Computed values

DFT (PBEsol) predicts that AsCd4I2Sb (space group No. 82) has an electron effective mass of 0.07 electron masses.
DFT (PBEsol) gives AlCsTe2 (space group No. 5) (same cell size and shape as CsGaTe2) a calculated smallest direct gap of 2.323 eV.
WC gives HTeY (space group No. 194) (remark: without LO-TO splitting) a highest zone-center phonon of 956 cm⁻¹.
DFT (PBEsol) predicts that MgInGaO4 (space group R3m) (-3% biaxial strain in the (0001) plane, other dimensions held) has an energy relative to the unstrained cell of 28.70 meV/atom and a mean in-plane stress, positive in tension of -13.40 GPa.
DFT (r2SCAN) gives Br4FeLi (space group No. 65) (remark: doubtful: it relaxed to a cell whose proportions differ from the given one's by over 8%) a magnetic moment of 0.00 μB per atom.
hybrid DFT (HSE06) gives Ge2W3Zr (space group No. 107) (remark: doubtful: it includes the strain energy of another functional's geometry) a formation energy of -0.04 eV per atom.
In experiments on N5P3 (amorphous), the optical gap is 5.1 eV (film, approximate value). SCAN+rVV10 predicts that gamma-N5P3 (under uniaxial strain of -1% in the [100] direction) has a calculated band gap of 3.21 eV.
r2SCAN+D3(BJ) predicts that TiSnS3Se (space group Pm) (remark: doubtful) has a lowest optical phonon at the zone centre (negative if imaginary) of -78.99 cm⁻¹.
rev-vdW-DF2 predicts that ScYZr (space group No. 156) has a formation energy of 0.08 eV per atom.
PET-OMat-S (machine-learned potential) gives C49 Si2Zr (3 GPa) a lowest optical phonon at the zone centre (negative if imaginary) of 156.6 cm⁻¹.
PET-OMat-S (machine-learned potential) predicts that AuCu2Zn (space group No. 119) has an elastic constant C44 of 39.70 GPa, a Poisson's ratio (Hill average) of 0.394, a longitudinal speed of sound in a polycrystal of 3.756 km/s, a transverse speed of sound in a polycrystal of 1.569 km/s and an elastic Debye temperature of 219.3 K.
GAM gives Rh4NiAu (space group P4/mmm) a lowest optical phonon at the zone centre (negative if imaginary) of 57.54 cm⁻¹.
PET-OMat-S (machine-learned potential) predicts that ZnFe7N2 (space group I4/mmm) has a lowest optical phonon at the zone centre (negative if imaginary) of 57.97 cm⁻¹.
hybrid DFT (HSE06) predicts that BaHfAu2Ga2 (space group P-6m2) (remark: doubtful: it includes the strain energy of another functional's geometry) has a formation energy of -0.64 eV per atom.
DFT (PBEsol) gives HfGeP (space group P4/nmm) a bulk modulus of 133 GPa.
HSEsol gives Nb2ReZn (space group No. 123) a lowest optical phonon at the zone centre (negative if imaginary) of 143.7 cm⁻¹.
HISS gives BrF2Rb (space group No. 166) ((0001) biaxial strain, ε∥ = -2.25%, ε⊥ = 0) a lowest optical phonon at the zone centre (negative if imaginary) of 78.16 cm⁻¹.
DFT (PBEsol) gives Ca2OBrI (space group C2/m) an electron effective mass of 0.86 electron masses.
DFT (PBEsol) gives ordered Ga0.75Al0.25P0.5As0.5 (space group No. 160) (remark: without LO-TO splitting) a highest zone-center phonon of 433 cm⁻¹.
DFT (PBEsol) gives AlCdPS (space group No. 160) a bulk modulus of 74 GPa.
hybrid DFT (HSE06) gives HfS3SeTa (space group No. 156) (remark: doubtful: it includes the strain energy of another functional's geometry) a formation energy of -1.32 eV per atom.
PET-OMAD-S (machine-learned potential) predicts that AsCoTe (space group No. 31) has a bulk modulus of 117 GPa.
PBEsol+SOC gives Cd3N (space group No. 187) a density of states within about 0.2 eV of the Fermi level of 0.541 states/eV per atom.
DFT (PBEsol) predicts that CdCuSi (space group No. 216) has a volume of 17.2 Å³ per atom.
AM05 gives PdPbF6 (space group R-3) an electron effective mass of 1.37 electron masses.
PET-OMAD-S (machine-learned potential) gives CsSSeY (space group No. 160) a lowest optical phonon at the zone centre (negative if imaginary) of 66.87 cm⁻¹, a mean lattice thermal conductivity at 300 K of 2.798 W/(m K), a lattice thermal conductivity across the c axis at 300 K of 3.307 W/(m K), a lattice thermal conductivity along the c axis at 300 K of 1.781 W/(m K) and a mean lattice thermal conductivity at 300 K with a single isotope of each element of 2.818 W/(m K).
TM predicts that B8 AlP has a density of states within about 0.2 eV of the Fermi level of 0.155 states/eV per atom and a mean Fermi velocity of 5.903 10⁵ m/s.
hybrid DFT (HSE06) predicts that PoS3Sr4 (space group No. 221) has a calculated band gap of 2.97 eV.
In experiments on unstrained SrSnO3 (perovskite, Pnma), the static permittivity is 18 (ceramic, 293 K, at 1 MHz). DFT (r2SCAN) gives SrSnO3 (space group Imma) (+1.5% shear strain between [010] and [100]) a static dielectric constant of 17.3.
PET-MAD-S 1.6 (machine-learned potential) predicts that Al8NP7 (space group P-4m2) (remark: without LO-TO splitting) has a highest zone-center phonon of 536 cm⁻¹.
DFT (PBEsol) predicts that AgBiBr2S (space group No. 63) has a formation energy of -0.56 eV per atom.
DFT (r2SCAN) predicts that CaOS3Sb2 (space group No. 8) (remark: without LO-TO splitting) has a highest zone-center phonon of 573 cm⁻¹.